low-density amorphous InGaZnO4 (4.75 g/cm³), nearest metal to an H on metal at interstitial H (charge -1)
functional: HSE06 ΔSCF on r²SCAN geometries
remark: not checked against measurements; a learned potential made the glass; without the cell's charged background, about 0.2 eV higher per unit of positive charge; most sites include a lasting rearrangement of the glass; most sites probably have a lower form
Zn 2p ⟨ΔEb⟩ over 7 Zn sites (zero at the mean Zn binding energy of the film without defects): -0.24 eV
Zn 2p CLS (min. of 7 Zn sites, site BE minus average Zn BE in the defect-free film): -0.68 eV
XPS binding-energy shift of Zn 2p from the zinc average in the defect-free film (highest value among 7 sites where the probed atom is Zn): 0.69 eV